Simulation summary

B3LYP-D4/C-PCM with 12 explicit outer waters run on aqueous [Au(C5H7O2)(H2O)], linear, singlet, ligand bound by 1 C; ligand, in any protonation state: acetylacetonate finished: average distance from gold to the carbon donor atoms of the ligand = 2.100 Å, mean Au–O(water) bond distance = 2.118 Å, number of hydrogen bonds donated to outer-sphere water molecules = 2, H-bond count with outer waters (solute as acceptor) = 5